First-principles data

Ca2Ni (I4/mcm) by DFT (PBEsol) => density of states within about 0.2 eV of the Fermi level 0.655 states/eV per atom, shear modulus (Hill average) 18.45 GPa, Young's modulus (Hill average) 47.61 GPa, elastic constant C11 70.94 GPa, elastic constant C12 26.24 GPa, elastic constant C13 23.57 GPa
ordered Mn2Ga0.5Al0.5 (Cmmm), biaxially strained by -3.6% in the (001) plane, cell otherwise fixed by SCAN+rVV10 => density of states within about 0.2 eV of the Fermi level 0.918 states/eV per atom
LuNi2Si2 (I4/mmm), uniaxially strained by +2% along [100] by vdW-DF-cx => density of states within about 0.2 eV of the Fermi level 0.590 states/eV per atom, energy relative to the unstrained cell 2.867 meV/atom, uniaxial stress, positive in tension 3.593 GPa
La2Pt4ZnAg3 (C222), -1% biaxial strain in the (100) plane by hybrid DFT (HSE06) => density of states within about 0.2 eV of the Fermi level 0.281 states/eV per atom, energy relative to the unstrained cell 2.258 meV/atom, mean in-plane stress, positive in tension -1.775 GPa
La3ZnN (P4/mmm) by DFT (r2SCAN) => density of states within about 0.2 eV of the Fermi level 0.879 states/eV per atom, Drude plasma energy (mean over directions) 4.116 eV, Drude plasma energy (in the basal plane) 4.489 eV, Drude plasma energy (along c) 3.244 eV, resistivity times mean free path, ρλ (mean over directions) 13.05 10⁻¹⁶ Ω m², resistivity times mean free path, ρλ (in the basal plane) 10.97 10⁻¹⁶ Ω m²
Mg6AgSn (P4/mmm), on the lattice of Mg6InSn by DFT (PBEsol) => density of states within about 0.2 eV of the Fermi level 0.371 states/eV per atom
4H-silver, under biaxial strain of +2% in the (0001) plane by hybrid DFT (HSE06) => density of states within about 0.2 eV of the Fermi level 0.246 states/eV per atom, mean Fermi velocity 14.65 10⁵ m/s, mean in-plane stress, positive in tension 2.912 GPa
NiTeSe4 (P-1), fixed PtTeSe4 cell by DFT (PBEsol) => density of states within about 0.2 eV of the Fermi level 0.510 states/eV per atom
YPd4Ag (F-43m) by optB86b-vdW => density of states within about 0.2 eV of the Fermi level 0.790 states/eV per atom
hcp Sn (P63/mmc) by BEEF-vdW => density of states within about 0.2 eV of the Fermi level 0.550 states/eV per atom, Drude plasma energy (mean over directions) 9.653 eV, Drude plasma energy (in the basal plane) 9.469 eV, Drude plasma energy (along c) 10.01 eV, resistivity times mean free path, ρλ (mean over directions) 7.249 10⁻¹⁶ Ω m², resistivity times mean free path, ρλ (in the basal plane) 7.575 10⁻¹⁶ Ω m²
NbIrCo2 (P4/mmm), +0.8% biaxial strain in the (110) plane by HSEsol => density of states within about 0.2 eV of the Fermi level 0.308 states/eV per atom, mean Fermi velocity 5.482 10⁵ m/s, energy relative to the unstrained cell 3.111 meV/atom, mean in-plane stress, positive in tension 5.009 GPa
Ti4CoP (I422) by DFT (r2SCAN) => density of states within about 0.2 eV of the Fermi level 1.230 states/eV per atom, Drude plasma energy (mean over directions) 2.634 eV, Drude plasma energy (in the basal plane) 2.499 eV, Drude plasma energy (along c) 2.886 eV, resistivity times mean free path, ρλ (mean over directions) 12.72 10⁻¹⁶ Ω m², resistivity times mean free path, ρλ (in the basal plane) 12.95 10⁻¹⁶ Ω m²